First-principles data

crystal; space group; method; formation energy [eV per atom]
Co3Ga3MoTi; P-4m2; r2SCAN; -0.10